- RbO3Br (R3m): DFT (PBEsol) theoretical minimum vertical band gap 3.662 eV
- 3R-MoSe2, -3% equibiaxial strain in (0001): PBE+D3(BJ) unit cell dimension a 3.185 Å, unit cell dimension c 19.34 Å, ρ_calc 7.443 g/cc, nearest-neighbor distance averaged over all atoms 2.511 Å, minimum distance from Se to its nearest neighbors 2.510 Å, longest Se bond length in the first coordination shell 2.512 Å [expt.: unstrained MoSe2 (2H, P63/mmc): density = 6.9 g/cm³; unstrained MoSe2 (3R, R3m): a = 3.292, c = 19.392 Å]
- β-Ag8SnSe6, -1.5% equibiaxial strain in (001): DFT (r2SCAN) elastic strain energy 1.519 meV/atom, mean in-plane normal stress in the tension-positive convention -0.671 GPa
- potassium tin fluoride (K2SnF6) (P-3m1): SevenNet-0 (machine-learned potential) heat of formation -2.72 eV atom⁻¹
- molybdenum zirconium nitride (MoZrN2) (P4/mmm): RPBE average volume per atom 11.3 Å³ per atom
- hafnium titanium tungsten nitride (HfTi2W3N6) (P3m1): LDA (VWN) density of states N(E) averaged over approximately EF ± 0.4 eV 0.379 states/eV per atom
- ordered GaP0.5As0.5 (Pmn2_1): DFT (PBEsol) unit cell dimension a 3.925 Å, b-axis lattice constant 7.853 Å, unit cell dimension c 5.534 Å, ρ_calc 4.777 g/cc, nearest-neighbor distance averaged over all atoms 2.375 Å, minimum distance from Ga to its nearest neighbors 2.354 Å
- In3O4Cl (P4/mmm): MACE-MPA-0 (machine-learned potential) (remark: without LO-TO splitting) highest Γ-point phonon frequency 565 cm-1
- AgNO2 (Imm2), +2.4% uniaxial strain parallel to [100]: GW (G₀W₀@PBE) theoretical bandgap energy 3.14 eV
- zincblende GaBi, -0.8% uniaxial strain parallel to [001]: DFT (PBEsol) elastic strain energy 0.217 meV/atom, uniaxial normal stress (compression negative) -0.286 GPa
- intermetallic Mn2CoNi (Pmmm): rVV10 density of states N(E) averaged over approximately EF ± 0.4 eV 1.307 states/eV per atom, spin polarisation of the electronic states near the Fermi level -0.87 %, max. atomic spin moment ms 2.326 μ_B
- ordered Si0.5Ge0.5 (R3m), +0.5% equibiaxial strain in (11-20): GFN1-xTB (tight binding) theoretical minimum vertical band gap 0.656 eV
- ordered AlSe0.5S0.5, 2D sheet, cell parameters taken from Ga2SeS: DFT-LDA E_vac − E_CBM 4.07 eV
- ordered Hf0.5Zr0.5Ge0.5Si0.5O4 (I-4), +0.75% uniaxial strain parallel to [100]: PET-MAD-S 1.6+D3(BJ) (machine-learned potential) average volume per atom 10.0 Å³ per atom
- zirconium tin oxide (ZrSn2O) (Cmmm): DFT (PBEsol) unit cell dimension a 5.752 Å, b-axis lattice constant 7.080 Å, unit cell dimension c 7.699 Å, ρ_calc 7.301 g/cc, nearest-neighbor distance averaged over all atoms 2.521 Å
- MnFe2Pd4Ni5 (Pmm2), -1.2% biaxial strain in the (100) plane: DFT (r2SCAN) density of states N(E) averaged over approximately EF ± 0.4 eV 0.551 states/eV per atom, spin polarisation of the electronic states near the Fermi level -50.17 %, max. atomic spin moment ms 3.926 μ_B